Computed values

Calculations on ScZr3N (space group Pm-3m) with r2SCAN yield a density of 5.80 g/cm^3, an energy above the lowest-energy combination of other phases of 105 meV atom⁻¹, an E_coh per atom of 5.95 eV/atom and a DOS(E_F) of 0.89 per eV per atom.